Calculations on FrCsPtSb2 (space group Cmcm) with r2SCAN+rVV10 yield a theoretical density of 6.76 g/cm³ and a signed distance to the hull of all other phases (positive above) of -7 meV/atom.
With r²SCAN, we obtain for ScLaSiO5 (space group C2/c, no. 15) a theoretical density of 4.52 g/cm³ and a cohesive energy of 6.90 eV per atom.